TM gives LiPd4In (F-43m) a N(E) within ~0.4 eV of EF of 0.617 states/eV per atom.

DFT-r2SCAN gives CaLiGa3 (I-4m2) a N(E) within ~0.4 eV of EF of 0.329 states/eV per atom.